First-principles data

r²SCAN predicts that Zr3Nb4N8 in Cm, no. 8 has a mass density of 7.11 g/cm3 and a cohesive energy (E_coh) of 6.93 eV atom⁻¹.

r²SCAN gives Ba3LaTiV3O12 in R-3m, no. 166 a mass density of 6.39 g/cm3, an energy relative to the most stable decomposition products of 27 meV atom⁻¹, a cohesive energy (E_coh) of 6.31 eV atom⁻¹ and a D(EF) of 0.13 per eV per atom.

r²SCAN gives niobium dioxide fluoride (NbO2F) in Cmcm, no. 63 a mass density of 3.43 g/cm3, an energy relative to the most stable decomposition products of 125 meV atom⁻¹ and a cohesive energy (E_coh) of 6.22 eV atom⁻¹. In the lab, NbO2F (Pm-3m) shows a density of 4 g/cm³.

r²SCAN gives ZnRh2O5 in P-1, no. 2 a mass density of 6.33 g/cm3, an energy relative to the most stable decomposition products of 118 meV atom⁻¹ and a cohesive energy (E_coh) of 4.33 eV atom⁻¹.

r²SCAN predicts that CaSc5V3 in P4/nmm, no. 129 has a mass density of 3.44 g/cm3, an energy relative to the most stable decomposition products of 107 meV atom⁻¹, a cohesive energy (E_coh) of 3.92 eV atom⁻¹ and a D(EF) of 0.66 per eV per atom.

r2SCAN+rVV10 predicts that SiS3 in C2, no. 5 has a mass density of 1.94 g/cm3, an energy relative to the most stable decomposition products of 28 meV atom⁻¹ and a cohesive energy (E_coh) of 4.05 eV atom⁻¹.

r2SCAN+U predicts that NaFeGa4O8 in Pm, no. 6 has a mass density of 5.40 g/cm3 and an energy relative to the most stable decomposition products of 8 meV atom⁻¹.

r2SCAN+rVV10 predicts that MoSiO5 in I4mm, no. 107 has a mass density of 3.34 g/cm3, an energy relative to the most stable decomposition products of 305 meV atom⁻¹ and a cohesive energy (E_coh) of 5.78 eV atom⁻¹.

r2SCAN+rVV10 gives MgSn2Sb2 in C2, no. 5 a mass density of 4.88 g/cm3, an energy relative to the most stable decomposition products of 22 meV atom⁻¹ and a cohesive energy (E_coh) of 3.02 eV atom⁻¹.

r²SCAN predicts that LaCoNi4 in P6/mmm, no. 191 has a mass density of 8.53 g/cm3, an energy relative to the most stable decomposition products of 63 meV atom⁻¹, a cohesive energy (E_coh) of 4.69 eV atom⁻¹ and a D(EF) of 0.95 per eV per atom.

r²SCAN predicts that FeNiB in Fmmm has a mass density of 7.85 g/cm3, an energy relative to the most stable decomposition products of 14 meV atom⁻¹, a cohesive energy (E_coh) of 5.42 eV atom⁻¹ and a D(EF) of 0.42 per eV per atom.

r²SCAN predicts that thorium(IV) selenide (ThSe2) in P-62m, no. 189 has a mass density of 8.43 g/cm3, an energy relative to the most stable decomposition products of 19 meV atom⁻¹ and a cohesive energy (E_coh) of 5.68 eV atom⁻¹. In the lab, ThSe2 (PbCl2 type, Pnma) shows a density of 8.5 g/cm³ (X-ray density, X-ray diffraction).

r²SCAN gives Y2ZnRuO6 in P21/c, no. 14 a mass density of 6.38 g/cm3, an energy relative to the most stable decomposition products of 44 meV atom⁻¹ and a cohesive energy (E_coh) of 5.91 eV atom⁻¹.

r²SCAN predicts that Mn4Fe5 in I4/mmm has a mass density of 7.33 g/cm3, an energy relative to the most stable decomposition products of 101 meV atom⁻¹, a cohesive energy (E_coh) of 3.93 eV atom⁻¹ and a D(EF) of 0.87 per eV per atom.

r²SCAN gives Li2Lu3Si3 in Cmcm, no. 63 a mass density of 6.80 g/cm3, an energy relative to the most stable decomposition products of 83 meV atom⁻¹, a cohesive energy (E_coh) of 4.37 eV atom⁻¹ and a D(EF) of 0.25 per eV per atom.

r²SCAN predicts that WCr2 in I4/mmm, no. 139 has a mass density of 11.85 g/cm3, a cohesive energy (E_coh) of 4.80 eV atom⁻¹ and a D(EF) of 0.249 per eV per atom.